Calculated properties

When tetragonal ScZr<sub>4</sub>Co<sub>5</sub> in P4/mmm, #123 is calculated with r2SCAN meta-GGA, the incompressibility is 125 GPa.
When cubic MnAu<sub>3</sub>Te<sub>4</sub> in P-43m, #215 is calculated with r2SCAN+rVV10, the incompressibility is 38 GPa.
We ran r2SCAN meta-GGA on monoclinic Sc<sub>6</sub>Ge<sub>2</sub>SiS<sub>3</sub> in C2/m, #12 and found that its incompressibility is 86 GPa.
When monoclinic C<sub>10</sub>H<sub>8</sub>I<sub>2</sub>N<sub>2</sub>O<sub>2</sub>Pb in C2/c, #15 is calculated with r2SCAN+rVV10, the incompressibility is 13 GPa.
We ran r2SCAN+U on trigonal Ba<sub>4</sub>SrMn<sub>2</sub>O<sub>9</sub> in P321, #150 and found that its incompressibility is 94 GPa.
We ran r2SCAN meta-GGA on tetragonal Hf<sub>2</sub>Ni<sub>2</sub>Rh<sub>4</sub>B in I4/mmm, #139 and found that its incompressibility is 231 GPa.
When NbCo4Ir in F-43m is calculated with r2SCAN meta-GGA, the incompressibility is 244 GPa.
When monoclinic Ca<sub>2</sub>ZnRhO<sub>6</sub> in P2<sub>1</sub>/c, #14 is calculated with r2SCAN meta-GGA, the incompressibility is 151 GPa.
When cubic MgPdCuAl in F-43m, #216 is calculated with r2SCAN meta-GGA, the incompressibility is 121 GPa.
We ran r2SCAN meta-GGA on ZrTiRh2 in Cmcm and found that its incompressibility is 184 GPa.
We ran r2SCAN meta-GGA on orthorhombic Th<sub>2</sub>CoB<sub>10</sub> in Pbam, #55 and found that its incompressibility is 218 GPa.
When C14H14OSe in P-1 is calculated with r2SCAN+rVV10, the incompressibility is 12 GPa.
When MnFe3Al in P21/c is calculated with r2SCAN meta-GGA, the incompressibility is 123 GPa.
We ran r2SCAN meta-GGA on trigonal Hf<sub>2</sub>(CN<sub>2</sub>)N<sub>2</sub> in P-3m1, #164 and found that its incompressibility is 179 GPa.
When tetragonal RhPd<sub>5</sub> in P4/mmm, #123 is calculated with r2SCAN meta-GGA, the incompressibility is 190 GPa.
As measured, MnS (Fm-3m) has a bulk modulus of 72 GPa. We ran r2SCAN meta-GGA on rambergite (manganese(II) sulfide) and found that its incompressibility is 60 GPa.